Computed values

* solid Zr(C5H4Me)2Cl2, molecular crystal, space group Pnma, 4 formula units per primitive cell, hypothetical packing copied from the Hf analogue: rev-vdW-DF2 (remark: this method missed its lab check on differences between like compounds; melting and decomposition are ignored; this method overstates metal-organics' vapor pressures, on average over tenfold; this functional's sublimation energies depend on the pseudopotentials) log10 of the vapor pressure in Pa (25 °C) -4.2, log10 of the vapor pressure in Pa (100 °C) -0.1, log10 of the vapor pressure in Pa (150 °C) 1.8, log10 of the vapor pressure in Pa (200 °C) 3.3, sublimation temperature at a vapor pressure of 1 Torr 432 K
* solid Ga(PMe3)Cl3, molecular crystal, space group P21/m, 2 formula units per primitive cell, hypothetical packing copied from the Al analogue: r2SCAN+rVV10//rev-vdW-DF2 (remark: the same calculation in rev-vdW-DF2 missed its lab check on differences between like compounds; melting and decomposition are ignored) log10 of the vapor pressure in Pa (25 °C) -4.8, log10 of the vapor pressure in Pa (125 °C) 0.3, log10 of the vapor pressure in Pa (175 °C) 2.0, log10 of the vapor pressure in Pa (225 °C) 3.4, sublimation temperature at a vapor pressure of 1 Torr 451 K
* solid phase of CrO2F2, layered structure, space group P21/c, 4 formula units per primitive cell: PBE0-D4//rev-vdW-DF2 (remark: the same calculation in rev-vdW-DF2 missed its lab check on differences between like compounds; melting and decomposition are ignored; the volume may be wrong, to judge by measurements; the crystal's bond lengths may be wrong, to judge by measurements) log10 of the vapor pressure in Pa (-175 °C) -3.7, log10 of the vapor pressure in Pa (-125 °C) 2.4, log10 of the vapor pressure in Pa (25 °C) 8.2, sublimation temperature at a vapor pressure of 1 Torr 145 K
* solid Ni(C12H28NP2Te)2 (C12H28NP2Te has SMILES CC(C)P(N=P([Te-])(C(C)C)C(C)C)C(C)C), molecular crystal, space group P-1, 1 formula unit per primitive cell: r2SCAN-D4//rev-vdW-DF2 (remark: the same calculation in rev-vdW-DF2 missed its lab check on differences between like compounds; melting and decomposition are ignored; this method overstates metal-organics' vapor pressures, on average over tenfold) log10 of the vapor pressure in Pa (25 °C) -9.6, log10 of the vapor pressure in Pa (225 °C) 2.6, log10 of the vapor pressure in Pa (275 °C) 4.2, log10 of the vapor pressure in Pa (325 °C) 5.5, sublimation temperature at a vapor pressure of 1 Torr 486 K
* solid Fe(C7H7O)2 (C7H7O has SMILES CC([O-])=C1C=CC=C1), molecular crystal, space group P21/c, 4 formula units per primitive cell: r2SCAN+rVV10//rev-vdW-DF2 (remark: the same calculation in rev-vdW-DF2 missed its lab check on differences between like compounds; melting and decomposition are ignored) log10 of the vapor pressure in Pa (25 °C) -6.5, log10 of the vapor pressure in Pa (125 °C) -0.6, log10 of the vapor pressure in Pa (175 °C) 1.3, log10 of the vapor pressure in Pa (225 °C) 2.9, sublimation temperature at a vapor pressure of 1 Torr 472 K
* solid W(C5H12N2S)(CO)5 (C5H12N2S has SMILES CN(C)C(=S)N(C)C), molecular crystal, space group P21/c, 4 formula units per primitive cell: r2SCAN-D4//rev-vdW-DF2 (remark: the same calculation in rev-vdW-DF2 missed its lab check on differences between like compounds; melting and decomposition are ignored; this method overstates metal-organics' vapor pressures, on average over tenfold) log10 of the vapor pressure in Pa (25 °C) -3.0, log10 of the vapor pressure in Pa (100 °C) 1.3, log10 of the vapor pressure in Pa (150 °C) 3.3, log10 of the vapor pressure in Pa (200 °C) 4.9, sublimation temperature at a vapor pressure of 1 Torr 393 K
* solid Ga(C3H9Sb)Cl3 (C3H9Sb has SMILES [CH3][Sb]([CH3])[CH3]), molecular crystal, space group Pnma, 4 formula units per primitive cell: rev-vdW-DF2 (remark: this method missed its lab check on differences between like compounds; melting and decomposition are ignored; this method overstates metal-organics' vapor pressures, on average over tenfold; a very soft mode may overstate the entropy and pressure; this functional's sublimation energies depend on the pseudopotentials) log10 of the vapor pressure in Pa (25 °C) -3.8, log10 of the vapor pressure in Pa (100 °C) 0.4, log10 of the vapor pressure in Pa (150 °C) 2.3, log10 of the vapor pressure in Pa (200 °C) 3.8, sublimation temperature at a vapor pressure of 1 Torr 418 K
* solid Ni(C12H28NP2SeTe)2 (C12H28NP2SeTe has SMILES CC(C)P(=[Se])(N=P([Te-])(C(C)C)C(C)C)C(C)C), molecular crystal, space group P-1, 1 formula unit per primitive cell: r2SCAN-D4//rev-vdW-DF2 (remark: the same calculation in rev-vdW-DF2 missed its lab check on differences between like compounds; melting and decomposition are ignored; this method overstates metal-organics' vapor pressures, on average over tenfold; a very soft mode may overstate the entropy and pressure) log10 of the vapor pressure in Pa (25 °C) -13.0, log10 of the vapor pressure in Pa (300 °C) 3.0, log10 of the vapor pressure in Pa (350 °C) 4.4, log10 of the vapor pressure in Pa (400 °C) 5.5, sublimation temperature at a vapor pressure of 1 Torr 545 K
* solid C2H8Br2Si2 (SMILES Br[SiH2]CC[SiH2]Br), molecular crystal, space group Pbca, 4 formula units per primitive cell: PBE0-D4//rev-vdW-DF2 (remark: the same calculation in rev-vdW-DF2 missed its lab check on differences between like compounds; melting and decomposition are ignored) log10 of the vapor pressure in Pa (-25 °C) -0.3, log10 of the vapor pressure in Pa (25 °C) 2.4, log10 of the vapor pressure in Pa (75 °C) 4.3, sublimation temperature at a vapor pressure of 1 Torr 293 K
* solid Fe(C6H5O)(C5H5) (C6H5O has SMILES [O-]C=C1C=CC=C1), molecular crystal, space group P212121, 4 formula units per primitive cell: r2SCAN-D4//rev-vdW-DF2 (remark: the same calculation in rev-vdW-DF2 missed its lab check on differences between like compounds; melting and decomposition are ignored; this method overstates metal-organics' vapor pressures, on average over tenfold) log10 of the vapor pressure in Pa (25 °C) 0.7, log10 of the vapor pressure in Pa (75 °C) 2.9, log10 of the vapor pressure in Pa (125 °C) 4.4, sublimation temperature at a vapor pressure of 1 Torr 329 K
* solid Ga(C3H9As)Br3 (C3H9As has SMILES C[As](C)C), molecular crystal, space group P21/m, 2 formula units per primitive cell: r2SCAN-D4//rev-vdW-DF2 (remark: the same calculation in rev-vdW-DF2 missed its lab check on differences between like compounds; melting and decomposition are ignored; this method overstates metal-organics' vapor pressures, on average over tenfold) log10 of the vapor pressure in Pa (25 °C) -2.1, log10 of the vapor pressure in Pa (100 °C) 1.5, log10 of the vapor pressure in Pa (150 °C) 3.2, log10 of the vapor pressure in Pa (200 °C) 4.5, sublimation temperature at a vapor pressure of 1 Torr 391 K
* solid Al(thf)Cl3, molecular crystal, space group P21, hypothetical packing copied from the Ga analogue: rev-vdW-DF2 (remark: this method missed its lab check on differences between like compounds; melting and decomposition are ignored; this method overstates metal-organics' vapor pressures, on average over tenfold; this functional's sublimation energies depend on the pseudopotentials) log10 of the vapor pressure in Pa (25 °C) -2.1, log10 of the vapor pressure in Pa (75 °C) 0.5, log10 of the vapor pressure in Pa (125 °C) 2.3, log10 of the vapor pressure in Pa (175 °C) 3.8, sublimation temperature at a vapor pressure of 1 Torr 392 K
* solid V(NMe2)4, molecular crystal, space group P-1, 4 formula units per primitive cell: PBE0-D4//rev-vdW-DF2 (remark: the same calculation in rev-vdW-DF2 missed its lab check on differences between like compounds; melting and decomposition are ignored; this method overstates metal-organics' vapor pressures, on average over tenfold) log10 of the vapor pressure in Pa (0 °C) 3.0, log10 of the vapor pressure in Pa (25 °C) 4.1, log10 of the vapor pressure in Pa (50 °C) 5.1, log10 of the vapor pressure in Pa (100 °C) 6.6, sublimation temperature at a vapor pressure of 1 Torr 256 K
* solid Ga(C4H10O)Cl3 (C4H10O has SMILES CCOCC), molecular crystal, space group P21/c, 4 formula units per primitive cell, hypothetical packing copied from the Al analogue: r2SCAN+rVV10//rev-vdW-DF2 (remark: the same calculation in rev-vdW-DF2 missed its lab check on differences between like compounds; melting and decomposition are ignored) log10 of the vapor pressure in Pa (25 °C) -0.3, log10 of the vapor pressure in Pa (75 °C) 2.0, log10 of the vapor pressure in Pa (125 °C) 3.7, sublimation temperature at a vapor pressure of 1 Torr 351 K
* solid Ti2(C6H18N4Si)2(NMe2)4 (C6H18N4Si has SMILES CN(C)[Si]([N-2])(N(C)C)N(C)C), molecular crystal, space group P-1, 1 formula unit per primitive cell: PBE0-D4//rev-vdW-DF2 (remark: the same calculation in rev-vdW-DF2 missed its lab check on differences between like compounds; melting and decomposition are ignored; this method overstates metal-organics' vapor pressures, on average over tenfold) log10 of the vapor pressure in Pa (25 °C) -1.8, log10 of the vapor pressure in Pa (150 °C) 4.6, log10 of the vapor pressure in Pa (200 °C) 6.2, log10 of the vapor pressure in Pa (250 °C) 7.5, sublimation temperature at a vapor pressure of 1 Torr 365 K
* solid Al2(tmeda)(Me)6, molecular crystal, space group P21/c, 2 formula units per primitive cell: rev-vdW-DF2 (remark: this method missed its lab check on differences between like compounds; melting and decomposition are ignored; this method overstates metal-organics' vapor pressures, on average over tenfold; a very soft mode may overstate the entropy and pressure; this functional's sublimation energies depend on the pseudopotentials) log10 of the vapor pressure in Pa (25 °C) -5.0, log10 of the vapor pressure in Pa (100 °C) -0.3, log10 of the vapor pressure in Pa (150 °C) 1.9, log10 of the vapor pressure in Pa (200 °C) 3.6, sublimation temperature at a vapor pressure of 1 Torr 429 K
* solid Ru(C6H8)(C6H6) (C6H8 has SMILES C1=CCCC=C1), molecular crystal, space group P212121, 4 formula units per primitive cell: r2SCAN+rVV10//rev-vdW-DF2 (remark: the same calculation in rev-vdW-DF2 missed its lab check on differences between like compounds; melting and decomposition are ignored; a very soft mode may overstate the entropy and pressure) log10 of the vapor pressure in Pa (25 °C) -1.9, log10 of the vapor pressure in Pa (50 °C) -0.5, log10 of the vapor pressure in Pa (100 °C) 1.7, log10 of the vapor pressure in Pa (150 °C) 3.3, sublimation temperature at a vapor pressure of 1 Torr 386 K
* solid Zr(NO3)4, molecular crystal, space group P21/c, 4 formula units per primitive cell, hypothetical packing copied from the Ti analogue: rev-vdW-DF2 (remark: this method missed its lab check on differences between like compounds; melting and decomposition are ignored; this functional's sublimation energies depend on the pseudopotentials) log10 of the vapor pressure in Pa (-25 °C) -0.3, log10 of the vapor pressure in Pa (25 °C) 2.5, log10 of the vapor pressure in Pa (75 °C) 4.4, sublimation temperature at a vapor pressure of 1 Torr 291 K
* solid Zr2(C8H13O3)2(OiPr)6 (C8H13O3 has SMILES CC([O-])=CC(=O)OC(C)(C)C), molecular crystal, space group P-1, 2 formula units per primitive cell: r2SCAN+rVV10//rev-vdW-DF2 (remark: the same calculation in rev-vdW-DF2 missed its lab check on differences between like compounds; melting and decomposition are ignored; a very soft mode may overstate the entropy and pressure) log10 of the vapor pressure in Pa (25 °C) -10.1, log10 of the vapor pressure in Pa (125 °C) -1.8, log10 of the vapor pressure in Pa (175 °C) 0.9, log10 of the vapor pressure in Pa (225 °C) 3.0, sublimation temperature at a vapor pressure of 1 Torr 476 K
* solid In(CH2tBu)2(acac) (CH2tBu has SMILES CC(C)(C)[CH2-]), molecular crystal, space group P-1, 2 formula units per primitive cell: rev-vdW-DF2 (remark: this method missed its lab check on differences between like compounds; melting and decomposition are ignored; this method overstates metal-organics' vapor pressures, on average over tenfold; this functional's sublimation energies depend on the pseudopotentials) log10 of the vapor pressure in Pa (25 °C) -2.1, log10 of the vapor pressure in Pa (50 °C) -0.6, log10 of the vapor pressure in Pa (100 °C) 2.0, log10 of the vapor pressure in Pa (150 °C) 3.9, sublimation temperature at a vapor pressure of 1 Torr 377 K
* solid phase of Al2I6, molecular crystal, space group P21/c, 2 formula units per primitive cell: rev-vdW-DF2 (remark: this method missed its lab check on differences between like compounds; melting and decomposition are ignored; a very soft mode may overstate the entropy and pressure; this functional's sublimation energies depend on the pseudopotentials) log10 of the vapor pressure in Pa (25 °C) -4.7, log10 of the vapor pressure in Pa (125 °C) 0.4, log10 of the vapor pressure in Pa (175 °C) 2.1, log10 of the vapor pressure in Pa (225 °C) 3.5, sublimation temperature at a vapor pressure of 1 Torr 448 K
* solid Ti(C5H4SiMe3)(C7H7) (C5H4SiMe3 has SMILES C[Si](C)(C)c1cc[cH-]c1, C7H7 has SMILES C1=CC=C[CH-]C=C1), molecular crystal, space group P21/c, 4 formula units per primitive cell, hypothetical packing copied from the Zr analogue: r2SCAN+rVV10//rev-vdW-DF2 (remark: the same calculation in rev-vdW-DF2 missed its lab check on differences between like compounds; melting and decomposition are ignored) log10 of the vapor pressure in Pa (25 °C) -2.6, log10 of the vapor pressure in Pa (75 °C) 0.1, log10 of the vapor pressure in Pa (125 °C) 2.1, log10 of the vapor pressure in Pa (175 °C) 3.7, sublimation temperature at a vapor pressure of 1 Torr 398 K
* solid C3H6Cl6Si3 (SMILES Cl[Si]1(Cl)C[Si](Cl)(Cl)C[Si](Cl)(Cl)C1), molecular crystal, space group P-1, 2 formula units per primitive cell: rev-vdW-DF2 (remark: this method missed its lab check on differences between like compounds; melting and decomposition are ignored; this functional's sublimation energies depend on the pseudopotentials) log10 of the vapor pressure in Pa (25 °C) -2.3, log10 of the vapor pressure in Pa (75 °C) 0.3, log10 of the vapor pressure in Pa (125 °C) 2.2, log10 of the vapor pressure in Pa (175 °C) 3.7, sublimation temperature at a vapor pressure of 1 Torr 396 K
* solid phase of Mo2Cl10, molecular crystal, space group P-1, 1 formula unit per primitive cell: r2SCAN-D4//rev-vdW-DF2 (remark: the same calculation in rev-vdW-DF2 missed its lab check on differences between like compounds; melting and decomposition are ignored; the crystal has an imaginary mode; the crystal's vibrations may need more k-points; the crystal's electronic state is unsure) log10 of the vapor pressure in Pa (25 °C) 1.2, log10 of the vapor pressure in Pa (75 °C) 3.2, log10 of the vapor pressure in Pa (125 °C) 4.6, log10 of the vapor pressure in Pa (175 °C) 5.8, sublimation temperature at a vapor pressure of 1 Torr 319 K